{"formula": "bulk AlP (F-43m) in which 1.56% of the phosphorus sites are occupied by germanium (impurity density 3.8×10²⁰ cm⁻³)", "case": "regular array of uncharged dopant atoms, r2SCAN-optimized cell of the undoped host, site point group 3m, spin-orbit effects omitted", "xc": "TASK on r2SCAN geometries", "remark": "not checked against measurements; another form is close in energy, and other methods may prefer it; the valence band edge is ill-defined", "shift on doping of the fourth-lowest level into which the valence band edge splits (majority spin) [eV]": 0.232, "spectral weight of the fourth-lowest level into which the valence band edge splits (majority spin) [%]": 31}